Simulation summary

According to PBE, Cs2O6IBr [Cm, #8] (remark: doubtful: it includes the strain energy of another functional's geometry) has an enthalpy of formation of -0.7 eV per atom. According to PBEsol, ZrNbSiGe [Pmm2] (remark: doubtful: it includes the strain energy of another functional's geometry) has an enthalpy of formation of -0.5 eV per atom.